formula & space group & case & method & atomic volume [Å³ per atom] \\
\hline
LiZnAuSn & F-43m, no. 216 & at 4.5 GPa & LDA & 15.9 \\
FeNiB2 & Pmc2_1, no. 26 & - & PBEsol & 7.7 \\